Calculated properties

formula & case & method & remark & formation energy from the neutral site as built (charge 0) [eV] \\
\hline
regular Hf atom (as a self-trapping site) near the interface of amorphous HfO2 on amorphous In3GaZn2O8 & 4.0 Å into the amorphous HfO2 from interface 2, at a site bonded to 5 O, Fermi level at the VBM of amorphous In3GaZn2O8 & HISS & one site in one model; not checked against measurements & 0.00 \\
a regular Si atom (as a self-trapping site) near the interface of nitrided SiO2 on Si(001) & 2.8 Å into the amorphous SiO2 from interface 1, at a site bonded to 2 N + 2 O, Fermi level at the VBM of Si & HSE06 & one site in one model; not checked against measurements & 0.00 \\